PET-OMAD-S (machine-learned potential) gives zinc-blende AlP (F-43m) (ε_biax = +1.5% in the (111) plane) a volume of 21 Å3/atom.